Calculated properties

With rigid-ion Morse (force field), we obtain for BaCaZn4O6 (C2/m) (remark: doubtful: the cell and its end members may not have kept one structure) a mixing energy relative to BaZn2O3 and CaZn2O3 in the Immm structure of 41.41 meV/atom.